formula	symmetry	system	functional	remark	result
SrTiO3	-	Ge migration by the interstitial mechanism, tetragonal, charge +4	r²SCAN	this method missed its lab check	migration barrier (in all three dimensions) 0.86 eV
intermetallic SmPt4In	F-43m	(1 1 1) slab, top layer half a plane of In, then Pt and, on the other side, top layer half a plane of In, then 3 Pt	r²SCAN	-	mean surface energy 1.39 J/m²; mean tensile surface stress averaged over directions 1.7 N/m
Gd4GeO8	Pnma	(1 0 0) slab, top layer 2 O, then Gd and Ge, from the bulk band edges	HSE	-	ionization energy 6.41 eV
Bi6ZnO7(PO4)2	C2	interstitial bismuth, in the growth that favours it most	r2SCAN with HSE06 band edges	further charges may be stable	formation energy with Fermi level at valence band top (charge +3) -4.42 eV; formation energy with Fermi level at valence band top (charge +2) -2.08 eV; formation energy with Fermi level at valence band top (charge +1) 1.00 eV
indium tantalum sulfide (InTaS2)	P-6m2	(0001) slab, top layer half a plane of In, then S	r²SCAN	-	outer atoms move out from slab middle (In) -0.77 Å
WMo3S8	P-6m2	S vacancy, site 2h at 1/3 2/3 0.44, in the growth that favours it most	r2SCAN+rVV10 with HSE06 band edges	-	formation energy with Fermi level in mid gap 1.77 eV
Cu2ZnSiTe2S2	C2	vacant copper site	HSE	-	transition level above valence band (0/-1) 0.08 eV; transition level below conduction band (0/-1) 1.70 eV
Cu2CdSnTeSe3	Cm	magnesium-for-copper substitution, in the growth that favours it most	r2SCAN+rVV10 with HSE06 band edges	-	formation energy with Fermi level in mid gap 0.47 eV